First-principles data

## Ru2Al3 in I4/mmm, Ar trapped at a vacancy of Ru, Ar next to 9 Al and 5 Ru, including the vacancy's formation, Ar taken from Ar gas, removed Ru referred to the pure element
PBEsol on rescaled r2SCAN geometries results
remark: not checked against measurements
solution energy without ZPE correction: 8.03 eV
heat of solution with the ZPE correction calculated in r2SCAN: 8.06 eV

## Ta2AlC in P6_3/mmc, K(Al) center
PBEsol on r2SCAN geometries results
remark: not checked against measurements
K impurity formation energy, referenced to bulk K and bulk Al: 5.55 eV

## HfN in Fm-3m, interstitial In
PBEsol on r2SCAN geometries results
remark: not checked against measurements; it pushes an atom of N off its site
solution energy of In relative to bulk In: 13.06 eV

## NbSi2 (niobium disilicide) in P6_222, Li(Si) center, rich limits from the elemental reference phases or the onset of spontaneous vacancy formation, neglecting secondary compound phases
PBEsol on r2SCAN geometries results
remark: not checked against measurements
defect formation energy of dissolved Li, Nb-rich chemical potentials, bulk Li reference: 0.43 eV
defect formation energy of dissolved Li, Si-rich chemical potentials, bulk Li reference: 1.42 eV

## ZrC (zirconium(IV) carbide) in Fm-3m, Mn(Zr) center, rich limits from the elemental reference phases or the onset of spontaneous vacancy formation, neglecting secondary compound phases
PBEsol on r2SCAN geometries results
remark: not checked against measurements
defect formation energy of dissolved Mn, Zr-rich chemical potentials, bulk Mn reference: 3.04 eV
defect formation energy of dissolved Mn, C-rich chemical potentials, bulk Mn reference: 2.07 eV

## WC (tungsten monocarbide) in P-6m2, In(C) center
optB86b-vdW on r2SCAN geometries results
remark: not checked against measurements
solution energy of In relative to bulk In and diamond: 10.71 eV

## an extra Pd atom in hydrogenated amorphous silicon nitride (SiN:H) with 20% H, charge +1, Fermi level at mid-gap, mean over cells' lowest sites
r²SCAN results
remark: not checked against measurements; the glass is a bond-switching model
solution energy referenced to bulk Pd: 2.19 eV
solution energy relative to a free Pd atom: -1.90 eV

## Mo3Si (trimolybdenum silicide) in Pm-3n, Au(Si) center, rich limits from the elemental reference phases or the onset of spontaneous vacancy formation, neglecting secondary compound phases
optB86b-vdW on r2SCAN geometries results
remark: not checked against measurements
defect formation energy of dissolved Au, Mo-rich chemical potentials, bulk Au reference: 0.58 eV
defect formation energy of dissolved Au, Si-rich chemical potentials, bulk Au reference: 1.81 eV

## additional tungsten atom in the amorphous MoN matrix, initial guess: largest voids, structure relaxed, mean across sites
PBEsol on r2SCAN geometries results
remark: not checked against measurements; a learned potential made the glass
solution energy referenced to bulk W: 0.31 eV

## Nb2N (niobium subnitride) in P-31m, Cd(N) center, most stable of the symmetry-inequivalent sites, chemical-potential limits from the pure elements or the onset of spontaneous vacancies, other compounds neglected
RPBE on r2SCAN geometries results
remark: not checked against measurements
defect formation energy of dissolved Cd, Nb-rich chemical potentials, bulk Cd reference: 6.35 eV
defect formation energy of dissolved Cd, N-rich chemical potentials, bulk Cd reference: 8.79 eV

## RuSi in Pm-3m, W on Ru's site
PBEsol on r2SCAN geometries results
remark: not checked against measurements; may not be converged with the cell's size
W impurity formation energy, referenced to bulk W and bulk Ru: 1.40 eV

## MoN (molybdenum mononitride) in Pnma, B(i) center, B replaces N and the displaced N goes off-lattice (lowest-energy site), 1 N neighbours, vs. α-rhombohedral B
r²SCAN results
remark: not checked against measurements; the defect's cell may have distorted, which slightly raises its energy
solution energy without ZPE correction: 3.38 eV

## Ni2Al3 in P-3m1, In(Al) center, most stable of the symmetry-inequivalent sites, chemical-potential limits from the pure elements or the onset of spontaneous vacancies, other compounds neglected
PBEsol on r2SCAN geometries results
remark: not checked against measurements
defect formation energy of dissolved In, Ni-rich chemical potentials, bulk In reference: -0.11 eV
defect formation energy of dissolved In, Al-rich chemical potentials, bulk In reference: 0.92 eV

## MoSi2 (moly disilicide) in I4/mmm, In(Mo) center, rich limits from the elemental reference phases or the onset of spontaneous vacancy formation, neglecting secondary compound phases
optB86b-vdW on r2SCAN geometries results
remark: not checked against measurements; may not be converged with the cell's size
defect formation energy of dissolved In, Mo-rich chemical potentials, bulk In reference: 5.21 eV
defect formation energy of dissolved In, Si-rich chemical potentials, bulk In reference: 3.83 eV

## standard-density a-SiO2 network prepared by the bond-switch technique, one NO molecule, lowest-energy solute site in one amorphous cell, centred 3.14 Å from the nearest atom of the solute-free host, minimum solute–host separation r(N–O) = 3.05 Å
r2SCAN on r2SCAN+rVV10 geometries results
remark: not checked against measurements; the glass is a bond-switching model; the search can miss sites where the gas takes an electron or reacts
solution energy E_sol (gas-phase reference, negative = bound): -0.14 eV

## additional ruthenium atom in the amorphous TiSi2O6 matrix, charge state 0, averaged over the lowest-energy site in each cell
PBEsol on r2SCAN geometries results
remark: not checked against measurements; a learned potential made the glass; this method may prefer other sites
solution energy referenced to bulk Ru: 3.81 eV
solution energy relative to a free Ru atom: -3.96 eV